{"compound": "α-Dy", "method": "optB88-vdW", "longitudinal acoustic velocity (v_L) [km s⁻¹]": 2.94, "shear-wave speed [km s⁻¹]": 1.68, "T_D [K]": 178, "observed": "longitudinal speed of sound 2.96 km/s (298 K), transverse speed of sound 1.78 km/s, Debye temperature 155 K (293 K, calorimetric)"}
{"compound": "CeB4", "space_group": "P4/mbm", "method": "rev-vdW-DF2", "E_f [eV atom⁻¹]": -0.6}
{"compound": "CsSnI3", "space_group": "#62", "method": "optB86b-vdW", "remark": "it relaxed far from the starting structure", "E_f [eV atom⁻¹]": -1.0}
{"compound": "Nb5Ga3", "space_group": "I4/mcm", "method": "DFT-HSE06", "a-axis length [Å]": 10.293, "lattice parameter c [Å]": 5.048, "observed": "a = 10.306, c = 5.07 Å (W5Si3 type)"}